Computed values

r2SCAN predicts that Zn_Al (site 1 of 3) in GaAlPSb (No. 6) (1 in 12) has a substitution energy of 0.7 eV.
r2SCAN predicts that Pb substituting for Sb in Sc4CSb2 (I4/mmm) (1 in 10) has a substitution energy of 0.7 eV.
r2SCAN gives P substituting for O (next to 4 Y) in Y6MoO12 (R-3) (1 in 36) a substitution energy of 7.9 eV.
HSE06 predicts that P_Te in Y4C2Te (No. 11) (1 in 4) has a substitution energy of -0.1 eV.
MS1 gives As_O in rock-salt CaO (1 in 16) (remark: doubtful: it includes the strain energy of another functional's geometry) a substitution energy of 8.1 eV.
MACE-MPA-0 (machine-learned potential) gives Te_Br in RbBrCl2 (No. 194) (1 in 8) a substitution energy of 0.4 eV.
PBEsol gives Mn substituting for Ti in TiRhAs (Pnma) (1 in 8) a substitution energy of 2.3 eV.
r2SCAN predicts that Cd_In (next to 4 Sb) in In3NSb2 (No. 119) (1 in 15) has a substitution energy of 0.4 eV.
HSE06 predicts that Co_Ni in MgNi2P2 (No. 139) (1 in 10) has a substitution energy of 0.6 eV.
r2SCAN gives Pb substituting for Ag in RbAgZnSe2 (C2/m) (1 in 6) a substitution energy of 0.9 eV.
rVV10 predicts that Cu_Zn in LiZnCl3 (No. 36) (1 in 6) has a substitution energy of 2.3 eV.
PBEsol gives Li_Ga in LaRu2Ga2B (No. 123) (1 in 8) a substitution energy of 1.4 eV.
rVV10 predicts that Pb_In in HgInCl (No. 139) (1 in 10) has a substitution energy of 0.5 eV.
HSE06 gives Pd_Mg in wolframite-type MgMoO4 (1 in 4) a substitution energy of 5.8 eV.
vdW-DF3-opt1 gives Pt_Ir (site 1 of 3) in Ir5Al (No. 65) (1 in 30) a substitution energy of -0.3 eV.
PBEsol gives In_Ta (3-fold site) in hexagonal perovskite Ba5Ta4O15 (1 in 4) a substitution energy of 9.2 eV.
HSE06 predicts that Cr_Mn in Sr2MnS2F2 (No. 115) (1 in 4) (remark: doubtful: it includes the strain energy of another functional's geometry) has a substitution energy of 1.1 eV.
PBEsol predicts that P_N (4-fold site) in β-NaN3 (1 in 39) has a substitution energy of 1.2 eV.
PBEsol gives Ga_Zn (next to 8 Y and 6 Zn) in Y6RhZn5 (No. 12) (1 in 15) a substitution energy of -0.6 eV.
r²SCAN+D3(BJ) gives Ru substituting for Ga in zinc-blende GaN (F-43m) (1 in 16) a substitution energy of 4.9 eV.
LDA predicts that Se_S (next to 1 Ca and 3 Mo) in Chevrel phase CaMo6S8 (1 in 16) (remark: doubtful: it includes the strain energy of another functional's geometry) has a substitution energy of 0.9 eV.
PBEsol gives Bi_Si (site 3 of 3) in β′-Mg9Si5 (1 in 10) a substitution energy of 0.1 eV.
r2SCAN predicts that Au_Pd (site 3 of 3) in Pt3Pd5 (No. 166) (1 in 20) has a substitution energy of 0.1 eV.
r2SCAN gives Co substituting for Ni (site 1 of 4) in Ti4Ni4Ge3Si5 (Pm) (1 in 8) a substitution energy of 0.3 eV.
TM predicts that Rh_Sn in kesterite Cu2ZnSnS4 (1 in 4) (remark: doubtful: it includes the strain energy of another functional's geometry) has a substitution energy of 1.6 eV.
HSE06 predicts that Ba_Rb in RbLaTl2Br6 (No. 146) (1 in 4) (remark: doubtful: it includes the strain energy of another functional's geometry) has a substitution energy of 0.8 eV.
SevenNet-l3i5+D3(BJ) (machine-learned potential) gives Ge substituting for Si in ilmenite-type ZnSiO3 (R-3) (1 in 8) a substitution energy of 3.0 eV.
r2SCAN gives Sc substituting for Ga in Ga2Te5 (I4/m) (1 in 8) a substitution energy of -1.7 eV.
PBEsol gives Lu substituting for Yb in YbHg (Pm-3m) (1 in 16) (remark: doubtful) a substitution energy of 0.2 eV.
HSE06 gives Zr_W in WTi2VC4 (No. 2) (1 in 4) (remark: doubtful: it includes the strain energy of another functional's geometry) a substitution energy of -1.1 eV.
LDA predicts that Pb_Sn in Ga5AlSn (No. 123) (1 in 4) (remark: doubtful: it includes the strain energy of another functional's geometry) has a substitution energy of 0.1 eV.
r²SCAN+rVV10 predicts that Sn_Sb (3-fold site) in YSb4Te7 (No. 164) (1 in 12) (remark: doubtful: it includes the strain energy of another functional's geometry) has a substitution energy of -1.1 eV.